First-principles data

| Formula | Functional | Remark | Formation energy (against CH4(g), NH3(g) and H2(g)) [eV] |
|---|---|---|---|
| CH3C(CH3)NCCH2 surface species on a CoSi2(111) slab with silicon termination | r2SCAN+rVV10//rev-vdW-DF2 | the same calculation in rev-vdW-DF2 missed its lab check | 5.11 |